DFT results

Task: estimate the r2SCAN result for Fe2Ge3 (R-3c).
Answer: magnetization M 0.00 μB per atom

Task: estimate the r2SCAN result for Rb3Li2YF9 (P-3m1).
Answer: volume per atom 15.0 Å3/atom

Task: estimate the r2SCAN result for MgAg4Ga2 (I4/mmm).
Answer: per-atom electron population of the occupied Ag(4d) states 9.8, E_F-referenced center of mass of the occupied Ag 4d partial DOS -5.46 eV, per-atom electron population of the occupied Ga(4s) states 1.3, E_F-referenced center of mass of the occupied Ga 4s partial DOS -7.02 eV, per-atom electron population of the occupied Ga(4p) states 2.7 and E_F-referenced center of mass of the occupied Ga 4p partial DOS -3.79 eV

Q: What does r2SCAN give for HfZr2P2 (P4/mbm)?
A: The spectral width of the indefinite-permittivity range is 0.00 eV and the average interband ε₂ between 800 and 2500 nm is 44.

Task: estimate the r2SCAN+rVV10 result for Mg2SnBi (P1).
Answer: closest Mg–Bi contact distance 2.87 Å and closest Mg–Sn contact distance 2.89 Å

Q: What does r2SCAN give for Sr2FeSbO6 (Fm-3m)?
A: The mean atomic spin moment of iron including its induced spin density is 4.91 μB.

Q: What does HSE06 give for AgMn2InSe4 (I-42m)?
A: The computed electronic band gap is 2.16 eV.

Task: estimate the r2SCAN result for MgPtZn2 (I4/mmm).
Answer: bulk modulus B_0 125 GPa

Q: What does r2SCAN give for Fe2Zn (P-3m1)?
A: The ⟨q_Bader⟩(Fe) is 0.00 e and the ⟨q_Bader⟩(Zn) is -0.01 e.

Q: What does r2SCAN give for antiperovskite Cr3AsN?
A: The magnetization M is 0.21 μB per atom.

Q: What does r2SCAN give for BaMg3Ag (P21/m)?
A: The product of resistivity and electron mean free path along the least favourable axis is 23.1 ×10⁻¹⁶ Ω m².

Task: estimate the r2SCAN result for CsRb2Cl3 (P-3m1).
Answer: non-SOC r2SCAN band gap 5.61 eV

Q: What does r2SCAN+U+rVV10 shifted to the HSE06 gap give for Li3Tl3VCl8 (R-3m)?
A: The computed absorption onset relative to the band gap is 2.50 eV, the photon energy hν at the 10 per micron onset of direct absorption is 4.23 eV, the linear absorption coefficient (direct transitions, 589 nm) is 0.19 per μm and the photovoltaic efficiency limit of a 0.5 μm film from direct optical transitions is 5.3 %.

Q: What does r2SCAN+U+rVV10 give for KYVBr6 (P-31c)?
A: The magnetization M is 0.33 μB per atom.

Q: What does r2SCAN+U give for CuMoO4 (P2/c)?
A: The largest on-site spin moment (sphere-integrated) is 0.73 μB.

Task: estimate the r2SCAN+U+rVV10 result for MnIn2SnCl6 (R-3).
Answer: formation energy from the elements -1.17 eV per atom